Simulation summary

When an O atom (bonded to 2 Ga and 2 Zn at 1.89 to 2.10 Å) in amorphous InGaZnO4 of low density (5.24 g/cm³) (defect-free, quenched sample 2) is calculated with r2SCAN with semicore states (remark: such values missed their lab check; a learned potential made the glass), the quadrupole coupling C_Q of ¹⁷O is -3.04 MHz.
We ran r2SCAN+rVV10 on a 3-atom Mn cluster on Ru(0001) (lowest flat-lying form) and found that its shortest Mn-Mn distance within the cluster is 2.86 Å, its shortest distance to a surface Ru atom is 2.51 Å, its net Bader charge on the cluster is 1.43 e, its net Hirshfeld spin moment on the cluster is 4.3 μB and its adhesion energy against the free cluster frozen in this shape (positive if bound) is 9.20 eV.
We ran ωB97M-V//r2SCAN+rVV10 on the reaction [C2H3O2]* + Ta(NMe2)5 → NMe2* + [C2H3O2]Ta(NMe2)4 (Ta(NMe2)5 = pentakis(dimethylamido)tantalum) at a full inhibitor layer of acetic acid (bound by AcOH + OH* → C2H3O2* + H2O; 0.7 per nm²) on methylated amorphous SiO2 with 2.8 Si-CH3/nm² and 1.4 OH/nm² (model of SiOCH) (in-plane cell area 1.45 nm²) (remark: not checked against measurements; one patch of a glass that a learned potential made; the slab may have a lower form) and found that its transition-state energy (relative to the separated reactants) is 1.20 eV, its activation barrier (from the adsorbed state) is 1.94 eV, its reaction energy (from the separated reactants to the adsorbed products) is -1.78 eV and its reaction energy (from the separated reactants to the separated products) is -0.80 eV.
When the reaction Si-O + HCl → Si-Cl + H-O of one molecule with one Si-O bond in amorphous SiO2 with one OH group to six Si (modelled as Si36O75H6) (at one 1.59 Å bond picked as typical, with the attacked Si bonded to 4 O, and the leaving O to 2 Si at an angle of 172° to the bond) is calculated with transition-state theory on r2SCAN+rVV10 (remark: not checked against measurements; the glass is a bond-switching model; the attacked bond doesn't fully break; no tunnelling or back reaction), the log10 of the prefactor in s⁻¹ (including the zero-point term, 25 °C) is 11.3, the log10 of the rate constant in s⁻¹ (once the molecule is beside the bond, 400 °C) is 1.1, the log10 of the rate per bond in s⁻¹ (in equilibrium with the gas at 1 bar, 400 °C) is -7.4, the log10 of the prefactor in s⁻¹ (including the zero-point term, 400 °C) is 11.8, the log10 of the rate constant in s⁻¹ (once the molecule is beside the bond, 900 °C) is 5.8 and the log10 of the rate per bond in s⁻¹ (in equilibrium with the gas at 1 bar, 900 °C) is -2.0.
We ran RPBE on Rh diffusion via vacancies in fcc elemental rhodium (path: a nearest-neighbour hop) (remark: the same calculation in PBEsol missed its lab check) and found that its lowest principal value of the saddle's elastic dipole less the ground state's orientation average (positive if it expands the crystal) is -0.4 eV, its middle principal value of the saddle's elastic dipole less the ground state's orientation average (positive if it expands the crystal) is 2.0 eV and its highest principal value of the saddle's elastic dipole less the ground state's orientation average (positive if it expands the crystal) is 12.4 eV.
When the aqueous cleavage of the Ga-O bond of Ga(OH)2(H2O)-OIn(OH)2(H2O) (a cluster model of an oxide of In, Ga, Zn or Sn, such as IGZO or ITO) by H3PO4 (3 further explicit waters, etchant at 1 mol/L, a path on which the metal first binds the new group) is calculated with LC-ωPBE-D3(BJ)/SMD//B3LYP-D4 (remark: this method missed its lab check; the metal has fewer neighbors than in many solids, so may react far more easily than its film; the metal may hold too few waters; ωB97M-V's barriers on metals are below measured ones; forms with a further bridge, which can be much lower, were left out), the Gibbs energy barrier at 25 °C (largest rise from the reactants or any minimum reached first) is 50.1 kJ/mol and the log10 of the Eyring rate per bond in s⁻¹ (25 °C, 1 mol/L of etchant) is 4.0.
When [Fe(H2O)6]³⁺ + C6H4N3⁻ ⇌ [Fe(C6H5N3)(OH)(H2O)4]²⁺ + H2O in water (ligand, in any protonation state: benzotriazole) is calculated with PBE0-D3(BJ)/SMD//B3LYP-D4 with no outer waters (remark: the same calculation in ωB97M-V/SMD missed its lab check; the method's mean absolute error on like measurements is 8.8 log units), the log10 of the binding constant at 25 °C is 20.9.
We ran r2SCAN meta-GGA on the rocksalt-TaC(001)/fcc-Ir(111) interface (listed bottom to top, common cell with 10:15 surface unit cells, peak strain 1.9%, successive crystals' close-packed directions rotated 4°) (remark: this method missed its lab check; an idealized interface) and found that its work of adhesion (between the lower TaC and the upper Ir) is 2.90 J/m².
We ran r2SCAN meta-GGA on C on N's site in β-Si3N4 (P63/m) (charge -1, Cs symmetry, atom: the defect's C, with 3 Si as neighbours) and found that its single-atom (Einstein) wavenumber (stiffest axis, with all other atoms held) is 1072 cm-1, its single-atom (Einstein) wavenumber (middle axis, with all other atoms held) is 975 cm-1 and its single-atom (Einstein) wavenumber (softest axis, with all other atoms held) is 388 cm-1.
When the reaction CH2CN* + O* → CHCN* + OH* on Mo(110) is calculated with rev-vdW-DF2, the C-H distance in the transition state (breaking bond) is 1.60 Å, the H-O distance in the transition state (forming bond) is 1.17 Å, the magnitude of the transition state's imaginary frequency (rigid slab) is 1229 cm-1, the net Bader charge on the adsorbate in the transition state is -2.20 e and the zero-point correction to the forward barrier is -0.14 eV.
When the gas-phase dissociation ZnCl2(C2H4)⁺ (in loosely held pieces) → ZnCl2⁺ + C2H4 is calculated with ωB97M-V//ωB97X-D3(BJ) (remark: not checked against measurements; DFT may falsely share the charge between the ion's pieces), the dissociation energy at 0 K is 2.21 eV.
When an O atom (bonded to 2 In and 2 Zn; 3.93 Å from the defect) at interstitial H (charge -1; as H on metal; nearest metals In at 1.8 Å, Zn at 1.9 Å, In at 2.5 Å, In at 2.8 Å and Zn at 2.8 Å) in amorphous In-Zn oxide (In:Zn = 1:1) is calculated with r2SCAN meta-GGA (remark: not checked against measurements; a learned potential made the glass; usually not the lowest form at this charge; without the cell's charged background, about 0.2 eV higher per unit of positive charge; with the core hole its sign may differ), the initial-state O 1s binding-energy shift (relative to its element's mean in the defect-free film) is 0.13 eV and the initial-state O 1s binding-energy shift (relative to the same atom without the defect) is 0.13 eV.